DFT results

clean Cu(110), etch step NF3(g) → F (on 2 Cu) + NF2 (on 2 Cu) (NF3 breaking its N-F bond), 1.08 nm² cell by transition-state theory on rev-vdW-DF2//r2SCAN+rVV10 (remark: not checked against measurements) => log10 of the rate of crossing the barrier in s⁻¹ (from the gas at 1 Torr, per free site, 25 °C) 3.7, log10 of the rate of crossing the barrier in s⁻¹ (from the gas at 1 Torr, per free site, 250 °C) 3.2, log10 of the rate of crossing the barrier in s⁻¹ (from the gas at 1 Torr, per free site, 600 °C) 3.1
pair of neutral K and Ca atoms in vacuum, lowest electronic state found, the interaction energy over the bare nuclei's repulsion by scalar-relativistic r2SCAN (remark: not checked against measurements) => screening function (1.1 Å apart) 0.0136, screening function (1.2 Å apart) 0.0106, screening function (1.3 Å apart) 0.00826, screening function (1.4 Å apart) 0.00645, screening function (1.5 Å apart) 0.00503, screening function (1.6 Å apart) 0.00393
gaseous SiCl3(iPr-amd), iPr-amd: N,N'-diisopropylacetamidinato by PBE0-D3(BJ) => shortest Si-Cl distance (centre to ligand) 2.077 Å, longest Si-Cl distance (centre to ligand) 2.127 Å, shortest Si-N distance (centre to ligand) 1.797 Å, longest Si-N distance (centre to ligand) 1.963 Å, intrinsic atomic orbital charge on the central Si 1.21 e, Bader charge on the central Si 3.01 e
amorphous Si3N4, surface groups: 4.3 NH2/nm² + 4.3 NH/nm², dichlorobis(cyclopentadienyl)hafnium adsorbed on a full inhibitor layer of acetic acid (bound by AcOH + NH2* → C2H3O2* + NH3; 4.3 per nm²), less one molecule per cell,, 1.16 nm² cell by optB88-vdW//r2SCAN+rVV10 (remark: not checked against measurements; one patch of a glass that a learned potential made; the slab has a lower form) => molecular adsorption energy (negative if bound) -1.25 eV
the transition state in the aqueous cleavage of the Ge-Si bond of Ge(GeH3)2(OH)-SiH3 (a cluster model of SiGe) by HF, 3 further explicit waters, etchant at 1 mol/L, direct path with no adduct; at this point: Ge-F forms, Ge-Si breaks and 2 H transfers by B3LYP-D4/C-PCM => Ge-Si distance (bond to the leaving group) 3.909 Å, magnitude of the imaginary frequency 642 cm-1, Ge-F distance (forming bond) 1.832 Å, angle between the forming bond and the bond to the leaving group 179 degrees
(10-10) face of AlN whose topmost Al atoms each carry one NH2 and whose topmost N atoms each carry one H, band of the symmetric N-H stretch of weakly hydrogen-bonded NH2 bonded to Al (6 modes per cell), 0.9 nm² cell by r2SCAN+rVV10 => harmonic wavenumber of the band's lowest mode 3439 cm-1, harmonic wavenumber of the band's highest mode 3455 cm-1
monoclinic (P21/c) ZrO2 with La on 6.25% of the cation sites and compensating vacancies on 1.56% of the O sites, clamped to the polar phase's (001) plane at +2% biaxial strain, in its own lowest orientation, one quasi-random Zr30La2O63 cell by r2SCAN (remark: not checked against measurements) => mean static permittivity (at fixed strain) 21.2, static permittivity normal to the film (at fixed strain, with its long axis in the film's plane and its twofold axis in the film's plane) 24.0, mean optical permittivity 4.79, lowest principal static permittivity (at fixed strain) 18.0, middle principal static permittivity (at fixed strain) 21.6, highest principal static permittivity (at fixed strain) 24.0
gas-phase dissociative ionization e⁻ + MoO(Me-amd) → MoO⁺ + Me-amd + 2 e⁻, Me-amd: N,N'-dimethylacetamidinato by r2SCAN-D4//ωB97X-D3(BJ) (remark: not checked against measurements; a ground state's spin is unsure) => thermochemical threshold energy at 0 K 12.06 eV